GGA-PBE predicts that V_Al⁰ (site 2 of 3) in MgAl2 (Cmmm, #65) (supercell of 36 atoms, under magnesium-rich conditions) has a formation enthalpy of 0.67 eV.

GGA-PBEsol gives PdAuSn8(010) (C222, #21) (film thickness 17.6 Å) (remark: doubtful: it includes the strain energy of another functional's geometry) a surface energy of 0.42 J/m2.

GGA-PBEsol gives Li_Mg in a sheet of MgH2O2 (substitution level 1/7) a substitutional energy of 4.32 eV.

revPBE predicts that corundum-type In2O3(0001) (film thickness 9.8 Å) has an electron affinity of 4.61 eV. When In2O3 (Ia-3) is measured, the electron affinity is 4.3 eV.

r²SCAN predicts that VNbO4(110) (I41md, #109) (film thickness 7.0 Å) has an ionization energy of 5.38 eV.

r²SCAN+rVV10 predicts that the (010) face of nisbite (NiSb2) (film thickness 6.3 Å) has a density of states within about 0.2 eV of the Fermi energy of 0.832 states/eV per atom.

r²SCAN gives a (11-20) slab of ordered Ga0.5Al0.5N (thickness ~8 Å, Sc replacing the outermost Ga atoms) an electron affinity of 1.76 eV.

GGA-PBE predicts that Sr2TiSnO6 (I4/m, #87) (remark: doubtful: it includes the strain energy of another functional's geometry) has a ΔH_f of -2.59 eV per atom.